* RbBa2PCl2 (P-6m2, hexagonal): PBE lowest ω_opt(Γ) (< 0 if imaginary) 31.67 cm^-1
* Sr2SnNbO6 (P4/mmm, tetragonal): SevenNet-l3i5 (machine-learned potential) lowest ω_opt(Γ) (< 0 if imaginary) 44.22 cm^-1
* fluorite-type Al2Cu (Fm-3m, cubic): r²SCAN lowest ω_opt(Γ) (< 0 if imaginary) 268.2 cm^-1
* ordered PTe0.5Se0.5 (R-3m, rhombohedral): optB88-vdW lowest ω_opt(Γ) (< 0 if imaginary) 109.6 cm^-1
* hcp Re (P6_3/mmc, hexagonal), +1% biaxial strain in the (11-20) plane: PET-OMat-S (machine-learned potential) lowest ω_opt(Γ) (< 0 if imaginary) 95.69 cm^-1
* ScPb2BiO6 (Fm-3m, cubic): r²SCAN lowest ω_opt(Γ) (< 0 if imaginary) -176.9 cm^-1
* Ag3Bi2AsSe6 (P-3m1, trigonal): PET-MAD-S 1.6 (machine-learned potential) lowest ω_opt(Γ) (< 0 if imaginary) -103.6 cm^-1
* In3PAs2 (P3m1, trigonal), +2% uniaxial strain along [0001]: LDA lowest ω_opt(Γ) (< 0 if imaginary) 41.61 cm^-1